First-principles data

| Crystal | Space group | System | Method | Remark | Result | experimental value |
|---|---|---|---|---|---|---|
| BaSrPd2Pb6 | Amm2 | - | DFT (LDA) | - | density of states within about 0.4 eV of the Fermi level 0.396 states/eV per atom | - |
| FePtNi4 | P2/m | - | hybrid DFT (HSE06) | - | magnetic moment 1.21 μB per atom | - |
| Ba3CaMg(001) slab | Cmcm | 9.3 Å thick | HSEsol | doubtful: it includes the strain energy of another functional's geometry | surface energy 0.36 J/m² | - |
| BaAu2SnSe4 | I222 | - | DFT (r2SCAN) | doubtful | electron effective mass 0.39 electron masses | - |
| In4S3Se3(100) slab | C2 | 4.9 Å thick | HSEsol | - | calculated band gap 1.43 eV | - |
| Ti2InN | R3m | (11-20) surface, 7.6 Å film | hybrid DFT (HSE06) | - | density of states within about 0.2 eV of the Fermi level 0.466 states/eV per atom | - |
| SrLaFeSnO6 | Pc | Sn_{Sr}^{0}, 40-atom host supercell | HISS | not the ground state | calculated widest gap near the Fermi level 3.113 eV; calculated gap between filled and empty levels 3.113 eV; net spin moment of the cell 20 μB; largest spin moment on one atom 4.248 μB | - |
| Sc3Si2 | P4/mbm | Al_{Si}, substituted fraction x = 1/12 | hybrid DFT (HSE06) | - | density of states within about 0.4 eV of the Fermi level 0.598 states/eV per atom | - |
| LaCr6S8 | R-3 | Se_{S} (3-fold site), substituted fraction x = 1/16 | DFT-PBEsol | - | substitution energy 0.91 eV | - |
| Hf3Zr3GaSb2(10-10) slab | P-62m | 13.0 Å thick | hybrid DFT (HSE06) | doubtful: it includes the strain energy of another functional's geometry | surface energy 1.83 J/m² | - |
| BaMnS2O8 | P321 | - | r2SCAN-L | - | largest spin moment on one atom 4.583 μB | - |
| Ti2PtAl3(10-10) slab | P6_3/mmc | 8.9 Å thick | DFT (r2SCAN) | doubtful | work function 3.97 eV | - |
| LaIr2SnSb | P4/nmm | - | hybrid DFT (HSE06) | doubtful: it includes the strain energy of another functional's geometry | formation energy -0.82 eV per atom | - |
| HfGeO4 | P4/nbm | Y_{Hf}, substituted fraction x = 1/8 | DFT (LDA) | doubtful: the moment doesn't fit the electron count, so bands are partly filled on this k-mesh | net spin moment of the cell 0.875 μB; largest spin moment on one atom 0.035 μB | - |
| SrCaRu2O6 | Amm2 | P_{O} (site 2 of 4), substituted fraction x = 1/18 | hybrid DFT (HSE06) | - | substitution energy 4.51 eV | - |
| Co5Ga4Al(110) slab | P4/mmm | 4.0 Å thick | hybrid DFT (HSE06) | - | density of states within about 0.2 eV of the Fermi level 0.234 states/eV per atom; spin polarisation near the Fermi level 19.72 %; largest spin moment on one atom 1.753 μB | - |
| AgF2 | Immm | - | r2SCAN+D3(BJ) | - | lattice constant a 3.412 Å; lattice constant b 4.443 Å; lattice constant c 5.439 Å; density 5.875 g/cm³; mean distance to the nearest neighbour 2.118 Å; mean distance from F to its 2 nearest neighbours 2.118 Å | AgF2 (Pbca): density = 5.942 g/cm³ (293 K) |
| TaMnNi6 | P4/mmm | - | AM05 | - | magnetic moment 0.55 μB per atom | - |
| Ga6Al2P4SbAs3 | Cm | - | PET-OMat-S (machine-learned potential) | - | bulk modulus 65 GPa | - |
| VRh | P4/mmm | Mn substituting for V, 1 in 16 | DFT (r2SCAN) | - | substitution energy 0.76 eV | - |
| CoNiSi(110) slab | Pnma | 8.8 Å thick | DFT (r2SCAN) | - | mean distance to the nearest neighbour 2.278 Å; distance between the film's outermost nuclei 8.217 Å; shortest distance between two atoms 2.236 Å | - |
| Al5BN3As3 | P3m1 | C_{N} (site 1 of 3), substituted fraction x = 1/12 | r2SCAN+rVV10 | - | density of states within about 0.4 eV of the Fermi level 0.067 states/eV per atom | - |
| YScInN3 | Pmmn | (010) surface, 9.4 Å film | DFT-PBEsol | - | electron affinity 2.73 eV | - |
| SrCa3SiGe | Pm | - | PET-OMat-S+D3(BJ) (machine-learned potential) | - | transverse speed of sound in a polycrystal 2.746 km/s; elastic Debye temperature 298.6 K | - |